Computed values

Ag$_2$GeSbS$_4$ [Pmn2$_1$], (1 1 0) slab, 10.3 Å film by optPBE-vdW (remark: doubtful: it includes the strain energy of another functional's geometry) -> surface energy 0.10 J m⁻²
SrAuBi [P6$_3$mc], (11$\bar{2}$0) slab, 12.1 Å film by PET-OMat-S (machine-learned potential) -> surface energy 0.50 J m⁻²
MnSbTe [P2$_1$/c], (0 0 1) slab, 5.9 Å film by BEEF-vdW (remark: doubtful: it includes the strain energy of another functional's geometry) -> surface energy 0.26 J m⁻²
LaIrIn$_4$ [Pmma], (0 0 1) slab, 14.9 Å film by HSE (remark: doubtful: it includes the strain energy of another functional's geometry) -> surface energy 0.93 J m⁻²
(100)-oriented Sc4IrBi2 surface [I4/mcm, no. 140], film thickness 11.0 Å by HSE (remark: doubtful: it includes the strain energy of another functional's geometry) -> surface energy 1.10 J m⁻²
CaZnSi [P6$_3$/mmc], (11$\bar{2}$0) slab, 10.4 Å film by GGA-PBEsol -> surface energy 1.28 J m⁻²
Co$_5$NiGa$_6$ [Cmmm], (0 1 0) slab, 6.0 Å film by SOGGA (remark: doubtful: it includes the strain energy of another functional's geometry) -> surface energy 1.83 J m⁻²
NbVO$_5$ [P4/nmm], (1 0 0) slab, 6.8 Å film by SevenNet-l3i5+D3(BJ) (machine-learned potential) -> surface energy 0.64 J m⁻²
K$_2$Ag$_2$GeSe$_4$ [Fddd], (0 1 0) slab, 10.2 Å film by MACE-MPA-0 (machine-learned potential) -> surface energy 0.23 J m⁻²
SrNbO$_3$ [R$\bar{3}$c], (11$\bar{2}$0) slab, 8.5 Å film by MACE-MPA-0 (machine-learned potential) -> surface energy 1.02 J m⁻²
HfNbSn [I4/mmm], (0 0 1) slab, 7.6 Å film by GGA-PBEsol -> surface energy 1.23 J m⁻²
Ta$_5$Pd [Cmmm], (1 0 0) slab, 6.9 Å film by SevenNet-l3i5 (machine-learned potential) -> surface energy 1.75 J m⁻²
V$_7$Sn [I4/mmm], (1 0 0) slab, 8.5 Å film by MACE-MPA-0 (machine-learned potential) -> surface energy 2.05 J m⁻²
WRu$_3$ [I4/mmm], (1 0 0) slab, 9.5 Å film by MACE-MPA-0 (machine-learned potential) -> surface energy 3.00 J m⁻²
TaMoSi [P-62m], (10-10) surface, 6.0 Å film by PET-OMat-S (machine-learned potential) -> surface energy 2.59 J m⁻²
Y$_2$CuAl$_3$ [P6$_3$/mmc], (10$\bar{1}$0) slab, 14.3 Å film by SevenNet-l3i5 (machine-learned potential) -> surface energy 0.90 J m⁻²